lutetium monosilicide (Cmcm), missing Si atom (V(Si)) | PBEsol + dilute-defect thermodynamics with r2SCAN vibrations (remark: the same calculation in r2SCAN missed its lab check on diffusion in compounds) | log10 of the equilibrium concentration per lattice site at 400 °C (stoichiometric crystal) -16.2 | log10 of the equilibrium concentration per lattice site at 400 °C (0.2 at.% excess Lu) -2.4 | log10 of the equilibrium concentration per lattice site at 400 °C (0.2 at.% excess Si) -23.6
interstitial O in non-crystalline Ga2O3, site optimized at q = 0 to a peroxide unit, with Ga neighbors 1.93 and 2.05 Å from one O and 1.85 and 2.02 Å from the other | HSE06 (remark: a learned potential made the glass; not checked against measurements, and a related check on crystals missed; one site in one model) | transition level above valence band (0/-2) 1.85 eV
a free-standing (001) film of 6 cation layers cut from polar orthorhombic (Pca21) Hf0.5Zr0.5O2, polar axis c, Hf and Zr in alternate planes, with 1 H2O taken up on each face per 26 Å² cell, faces named by its polarization as cut | one-shot HSE06 on r2SCAN+rVV10 orbitals and geometries (remark: not checked against measurements; the film left that phase as it relaxed, and what it became depends on the search) | excess energy per surface area (mean of both faces, relative to the crystal and free H2O at 0 K) 0.464 J/m² | energy relative to the bulk monoclinic (P21/c) phase and free H2O at 0 K 194.4 meV per cation
elementary step SiHCH3* + * → CH3* + SiH* on Si-terminated TaSi2(10-12) | r2SCAN+rVV10//rev-vdW-DF2 (remark: the same calculation in rev-vdW-DF2 missed its lab check; the surface itself rearranges) | activation barrier from the adsorbed reactant 1.37 eV
cubic yttrium oxide, N–vacancy defect pair (N(O)–V(Y)), lowest-energy structure taken separately for each charge | HSE06 (remark: not checked against measurements) | relaxation volume (charge 0) 4.8 Å³
a-In-Zn-O (cation ratio In:Zn = 1:1), Zn atom (neighbours O at 1.91, 1.96, 1.97 and 2.04 Å; nearest metal In at 2.91 Å; 3.96 Å from the defect) at interstitial H (charge +1; as a hydroxyl; nearest metals In at 2.3 Å, Zn at 2.5 Å, In at 2.6 Å, In at 2.6 Å and In at 2.9 Å) | r2SCAN (remark: not checked against measurements; a learned potential made the glass; without the cell's charged background, about 0.2 eV higher per unit of positive charge; with the core hole its sign may differ) | initial-state Zn 1s binding-energy shift (relative to its element's mean in the defect-free film) 0.02 eV | initial-state Zn 1s binding-energy shift (relative to the same atom without the defect) 0.28 eV
a-In-Ga-O (cation ratio In:Ga = 3:1), In atom (bonded to 6 O; to 5 O without the defect; 2.66 Å from the defect) at interstitial H (charge +1; as a hydroxyl; nearest metals In at 2.5 Å, In at 2.7 Å, In at 2.7 Å, In at 2.9 Å and In at 3.2 Å) | r2SCAN (remark: not checked against measurements; a learned potential made the glass; without the cell's charged background, about 0.2 eV higher per unit of positive charge; with the core hole its sign may differ) | initial-state In 1s binding-energy shift (relative to its element's mean in the defect-free film) 0.35 eV | initial-state In 1s binding-energy shift (relative to the same atom without the defect) 0.37 eV
wurtzite ZnO (P63mc), Cu on Zn's site next to a vacancy of O, in its lowest form at each charge | HSE06 (remark: not checked against measurements) | relaxation volume (charge -1, Fermi level at the valence band top) -10.6 Å³ | relaxation volume (charge -1, Fermi level at the conduction band bottom) -13.1 Å³ | slope of the formation energy with tensile biaxial strain in the (001) plane (charge -1, Fermi level at the valence band top) 131 meV/% | slope of the formation energy with tensile strain under uniaxial stress along [100] (charge -1, Fermi level at the valence band top, minimum over orientations) 27 meV/% | slope of the formation energy with tensile strain under uniaxial stress along [100] (charge -1, Fermi level at the valence band top, maximum over orientations) 41 meV/%
CaRh3B2 (P6/mmm), r2SCAN structure | HSE06 + Boltzmann transport with a constant relaxation time (remark: the same calculation in r2SCAN missed its lab check on Hall coefficients for a constant mean free path; a component's sign depends on the scattering that is assumed) | ordinary weak-field Hall coefficient at 295 K (negative if electron-like) (field along a) 5.63 ×10⁻¹⁰ m³/C | ordinary weak-field Hall coefficient at 295 K (negative if electron-like) (field along c) 4.07 ×10⁻¹⁰ m³/C | ordinary weak-field Hall coefficient at 295 K (negative if electron-like) (averaged over directions) 5.11 ×10⁻¹⁰ m³/C
4H-SiC(0001) surface with one OH on every topmost Si atom, after substitution of F for 6.1 OH per nm², reaction OH(surface) + 1/2 F2(g) → F(surface) + 1/2 O2(g) + 1/2 H2(g), 0.98 nm² supercell | HSE06//r2SCAN+rVV10 (remark: r2SCAN+rVV10 missed its lab check on metals; on the hexagonally stacked one of this polytype's two terraces; the starting surface has a lower form) | mean reaction energy (from zero up to this coverage) -0.56 eV
gas-phase silylation Rh(EtCp)(CO)2 + SiH4 → Rh(SiH3)(CO)2 + EtCpH, EtCpH: 1-ethylcyclopentadiene | PW6B95-D3(BJ)//ωB97X-D3(BJ) (remark: not checked against measurements; part of the path wasn't followed, so the barrier may be higher) | activation enthalpy at 298 K (from separated reactants, singlet path) 135.8 kJ/mol
gas-phase ion-pair formation e⁻ + MoCp2(NH2) → MoCp(NH2)⁺ + Cp⁻ + e⁻ | PBE0-D3(BJ)//ωB97X-D3(BJ) (remark: not checked against measurements) | thermochemical threshold energy at 0 K 7.56 eV
TiO2 in its anatase form, (001) film at +3% biaxial strain, space group P41212, the ideal anatase cell's axes a ≤ b | r2SCAN+rVV10 (remark: not checked against measurements) | lattice constant a 3.888 Å | lattice constant b 3.888 Å | lattice constant c 9.161 Å | volume per formula unit 34.62 Å³
diamond (carbon), substitutional O impurity (O(C)), charge +1, spin 1/2, about C3v symmetry, nucleus: C with 3 C at 1.48 Å, with the most spin | r2SCAN on HSE06 geometries (remark: in a test radical the isotropic part was over 25% off the all-electron value) | isotropic ¹³C hyperfine coupling a 195 MHz | axial ¹³C hyperfine coupling b (A∥ = a + 2b) 80.8 MHz
amorphous HfO2 with an unpassivated surface, ligand transfer O* + COF2 → O-COF* + F*, which hands F to a top Hf atom (originally bonded to 5 O), 1.19 nm² supercell | r2SCAN+rVV10 (remark: one patch of a glass that a learned potential made) | Bader charge of the reacting O atom at the transition state -1.27 e | Bader charge of the reacting Hf atom at the transition state 2.68 e | Bader charge of the reacting C atom at the transition state 2.39 e | Bader charge of the reacting F atom at the transition state -0.65 e
solid Ga(C8H20N3)H2 (C8H20N3 has SMILES CN(C)CC[N-]CCN(C)C), molecular crystal, space group Pbcn, 4 formula units per primitive cell | PBE0-D4//rev-vdW-DF2 (remark: the same calculation in rev-vdW-DF2 missed its lab check on differences between like compounds) | static sublimation energy (no vibrations) 81.2 kJ/mol | sublimation enthalpy at 298 K (estimated as the static energy minus 2RT) 76.2 kJ/mol | D4 dispersion part of the static sublimation energy 80.1 kJ/mol
Cl substituting for Ir at the metastable form of the coincidence interface of IrAl(110) with O-terminated α-quartz SiO2(0001), one solute atom per 1.27 nm², matched at 10:6 surface cells, rotated by 0°, SiO2 strained by 1.4% and -0.6% | r2SCAN (remark: this method missed its lab check; an idealized interface, with no sites tried inside the SiO2; the partner has distorted; the clean interface may be only metastable; the host has moments that may be an artifact; the conductor would break within itself first; the fracture surfaces are metastable; the bare oxygen-rich face may have a lower form) | Rice-Wang change in the work of separation per solute atom (negative if embrittling) (solute on the IrAl fracture surface) -1.12 eV | change in the work of separation per area (solute on the IrAl fracture surface) -0.14 J/m²
fluorine substituting for oxygen in amorphous indium gallium zinc oxide (In:Ga:Zn = 10:1:1), parent site O, CN = 3: Ga 1.87 Å, In 2.19 Å, In 2.31 Å, Fermi level: CBM, references: ½F2, ½O2 | r2SCAN (remark: a learned potential made the glass; not checked against measurements; one site in one model; in a larger cell the conduction band may take its electrons; includes a lasting rearrangement of the glass) | formation energy (charge -1) 1.59 eV
the reaction CH3NH* → CH3N* + H* on Al/Rh-terminated RhAl(110) | harmonic transition-state theory on RPBE//rev-vdW-DF2 | log10 of the forward rate constant in s⁻¹ (200 °C) 5.6 | log10 of the forward rate constant in s⁻¹ (300 °C) 7.0 | log10 of the forward rate constant in s⁻¹ (400 °C) 8.0 | log10 of the backward rate constant in s⁻¹ (300 °C, per site at unit coverages) 4.0
SiCl2I* → SiClI* + Cl* on Ni/Si-terminated NiSi(111) | harmonic transition-state theory on r2SCAN+rVV10//rev-vdW-DF2 (remark: the same calculation in rev-vdW-DF2 missed its lab check on barriers; the surface itself rearranges; a bond is so stretched that an adsorbate may be little more than its pieces) | log10 of the backward rate constant in s⁻¹ (300 °C, per site at unit coverages) 1.9
amorphous SiO2 with an areal OH density of 4.1 groups/nm², reaction O-H* + O-Si(nPr)Cl2* → (O)2Si(nPr)Cl* + HCl (later ligand exchange; following O-H* + Si(nPr)Cl3 → O-Si(nPr)Cl2* + HCl; the grafted Si is bonded to one O of the surface), 1.45 nm² supercell | r2SCAN+rVV10 (remark: one patch of a glass that a learned potential made) | H-Cl distance at the transition state (a bond that the reaction forms) 1.87 Å | Si-O distance at the transition state (a bond that the reaction forms) 1.79 Å | H-O distance at the transition state (a bond that the reaction forms) 1.23 Å | O-H distance at the transition state (a bond that the reaction breaks, shorter of two) 1.03 Å | O-H distance at the transition state (a bond that the reaction breaks, longer of two) 1.19 Å | Si-Cl distance at the transition state (a bond that the reaction breaks) 2.50 Å
the reaction Ti(CH3)* → Ti* + CH3* on Al-terminated Al3Ti(110) | r2SCAN+rVV10//rev-vdW-DF2 (remark: this method puts whole depositions too far uphill) | reaction energy (each species adsorbed separately) 0.68 eV
aqueous cleavage of the Si-F bond of SiF3-F by HO2⁻ (keeping its O-O bond), with 3 extra explicit water molecules and 1 M etchant, via an associative route | PBE0-D3(BJ)/SMD//B3LYP-D4 (remark: this method missed its lab check; the change with temperature is unreliable) | log10 of the Eyring rate per bond in s⁻¹ (80 °C, 1 mol/L of etchant) 2.6
gas-phase EI fragmentation pathway ReOBr + e⁻ → ReBr + O⁺ + 2e⁻ | PBE0-D3(BJ)//ωB97X-D3(BJ) (remark: not checked against measurements; includes a large, rough spin-orbit shift; a ground state's spin is unsure) | thermochemical threshold energy at 0 K 20.38 eV
the gas-phase reaction SiH2Cl2 → SiHCl2 + H | a collision-limit estimate on ωB97M(2)//PBE0-D3(BJ) (remark: not checked against measurements) | log10 of an upper bound on the high-pressure rate constant in s⁻¹ (200 °C) -25.5 | log10 of an upper bound on the high-pressure rate constant in s⁻¹ (300 °C) -18.0 | log10 of an upper bound on the high-pressure rate constant in s⁻¹ (400 °C) -12.8
gas-phase reaction MoH2Cp2 + SiH3OH → MoH(OSiH3)Cp2 + H2, second reactant: a molecular model of a lone silanol, in its smallest model; surface modeled: silica | ωB97X-D3(BJ) | Mo-H distance (reacting bond in the first reactant) 1.67 Å | Mo-H Mayer bond order (reacting bond in the first reactant) 0.84 | Hirshfeld charge on the Mo in the first reactant 0.35 e | H-O distance (reacting bond in the second reactant) 0.96 Å | H-O Mayer bond order (reacting bond in the second reactant) 0.94
zinc-blende GaAs (F-43m), vacancy of As next to a vacancy of Ga, charge +1, spin 1/2, about Cs symmetry, nucleus: As with 4 Ga at 2.45 to 2.47 Å, 4.06 Å from the atom with the most spin | HSE06 (remark: sensitive to the k-mesh) | net spin on the atom (in its Voronoi cell) 0.041 electrons | net s spin on the atom (in its PAW sphere) 0.001 electrons | net p spin on the atom (in its PAW sphere) 0.024 electrons
a free-standing (110) film of 4 cation layers cut from tetragonal (P42/nmc) ZrO2, indexed on a 3.6 × 3.6 × 5.2 Å cell, with 2 × (O replaced by 2 F) on each face per 26 Å² cell | r2SCAN+rVV10 (remark: not checked against measurements; the film left that phase as it relaxed, and what it became depends on the search; the bare film was held to its symmetry) | energy change from the bare film (per O replaced by 2 F, taking up HF and giving off H2O, negative if favorable) -3.147 eV
the gas-phase reaction AgCp + H2O → Ag(OH) + CpH | ωB97M(2)//PBE0-D3(BJ) (remark: not checked against measurements) | reaction enthalpy at 298 K 63.2 kJ/mol
amorphous Si3N4 surface with 4.3 NH2 nm⁻² and 4.3 NH nm⁻², reaction PhCOOH → C7H5O2* + H* (PhCOOH = benzoic acid), lateral cell area 1.16 nm², under 10 Pa of gas | transition-state theory on rev-vdW-DF2//r2SCAN+rVV10 (remark: this method missed its lab check on sticking probabilities; its edge-sharing tetrahedra may be unusually reactive; no saddle was found; one patch of a glass that a learned potential made; the product can fall back, so it assumes a further step that takes 1 s; the slab has a lower form) | log10 of the net rate per site in s⁻¹, ignoring competing reactions (150 °C) -0.1 | log10 of the net rate per site in s⁻¹, ignoring competing reactions (250 °C) -2.8 | log10 of the net rate per site in s⁻¹, ignoring competing reactions (350 °C) -4.6 | log10 of the net rate per site in s⁻¹, ignoring competing reactions (450 °C) -6.0
the Si-terminated fluorite CoSi2(111) / 4 atomic planes of bcc Ta(110) / Si-terminated fluorite CoSi2(111) junction, listed from the bottom up, matched at 5:8:5 surface cells, strained by up to 1%, each crystal's close-packed rows turned from the last one's by 25° then 25°, the two leads aligned | r2SCAN + Landauer transport (remark: this method missed its lab check on sharp joins of pure metals; an idealized interface) | specific resistance 2.47 fΩ m² | mean electron reflection probability 67.1 % | Landauer conductance per area 0.2716 ×10¹⁵ S/m²
dissociation of cyclo[CH2CH2CH2CHCHCH]* into chd* and H* on the Ru(0001) surface, chd: 1,3-cyclohexadiene | rev-vdW-DF2 | C-H distance in the transition state (breaking bond) 1.43 Å | magnitude of the transition state's imaginary frequency (rigid slab) 697 cm-1 | net Bader charge on the adsorbate in the transition state -0.28 e | zero-point correction to the forward barrier -0.13 eV